Computed values

With r2SCAN + SOC, we obtain for C4H8AgN3S (space group P2_1/m, #11) a r²SCAN energy gap with spin-orbit interaction of 3.82 eV.

With r2SCAN, we obtain for η-carbide W6Ni6C an absorption cross section per unit volume of a small sphere in water from 400 to 700 nm of 12 μm²/μm³ and an absorption cross section per unit volume of a small sphere in water from 700 to 1350 nm of 3.4 μm²/μm³.

With r2SCAN, we obtain for CaY4Se5 (space group R-3m, #166) an intraband plasma frequency of 3.73 eV, an RMS Fermi velocity of 5.82 ×10⁵ m/s, an interconnect figure of merit ρλ of 23.0 ×10⁻¹⁶ Ω m², a minimum plasma energy ħω_p of 1.79 eV, a maximum Drude plasma frequency of 4.39 eV and a ρλ along the most favorable axis of 17.0 ×10⁻¹⁶ Ω m².

Calculations on Ca3Pd2Ag (space group Cmmm, #65) with r2SCAN yield a Ca 3d PDOS at E_F (states/eV/Ca atom) of 0.23, a Pd 4d PDOS at E_F (states/eV/Pd atom) of 0.068 and an Ag 4d PDOS at E_F (states/eV/Ag atom) of 0.020.

With r2SCAN+rVV10, we obtain for Nb2PdSe4S2 (space group C2/m, #12) an intraband plasma frequency of 2.07 eV, an RMS Fermi velocity of 4.66 ×10⁵ m/s, an interconnect figure of merit ρλ of 56.5 ×10⁻¹⁶ Ω m², a minimum plasma energy ħω_p of 0.46 eV, a maximum Drude plasma frequency of 3.35 eV and a ρλ along the most favorable axis of 23.1 ×10⁻¹⁶ Ω m².

With r2SCAN, we obtain for Sc4IrIn3 (space group P4/mmm, #123) a shortest Sc–Ir distance of 2.78 Å and a shortest Sc–In distance of 3.12 Å.

With r2SCAN, we obtain for CsKHfO3 (space group Cmcm) an effective mass of holes in the c direction of 0.99 m_e, an effective hole mass parallel to a of 14 m_e and a b-axis hole effective mass of 39 m_e.

Calculations on K3CeY3Se8 (space group R-3m, #166) with r2SCAN+rVV10 yield an E above hull of 33 meV/atom, an E_coh per atom of 4.78 eV per atom and a D_calc of 4.20 g/cm^3.

With r2SCAN, we obtain for AuSn4Sb (space group Cmcm) an unscreened free-carrier plasma energy ħω_p of 6.19 eV, a minimum principal-axis bare plasma energy ħω_p,min of 4.51 eV, a lowest plasmon energy ħω_pl of 14.02 eV, a plasmonic quality factor −ε_1/ε_2 at 633 nm of 1.2, a total solar absorptance of an opaque surface of 20 % and a daylight transmittance of a 10 nm film of 15 %.

With r2SCAN+U, we obtain for CdCoP2O7 (space group P1, #1) a Cd 4d orbital occupancy per atom of 9.9, a cadmium 4d band centre (filled states only, valence band top at zero) of -6.62 eV, a Co 3d orbital occupancy per atom of 7.2, a cobalt 3d band centre (filled states only, valence band top at zero) of -2.22 eV, a P 3p orbital occupancy per atom of 1.1 and a phosphorus 3p band centre (filled states only, valence band top at zero) of -6.07 eV.

Calculations on CrTi3S6 (space group R-3, #148) with r2SCAN yield a Cr 3d orbital occupancy per atom of 4.8, a Cr 3d-band center vs. E_F (occupied states) of -2.70 eV, a Ti 3d orbital occupancy per atom of 2.8, a Ti 3d-band center vs. E_F (occupied states) of -3.26 eV, a S 3p orbital occupancy per atom of 4.6 and a S 3p-band center vs. E_F (occupied states) of -4.07 eV.

Calculations on LaCu2SiP (space group I4mm) with r2SCAN yield an optical dielectric constant (real part, 633 nm) of 5.8 and an imaginary permittivity ε″ at 633 nm of 18.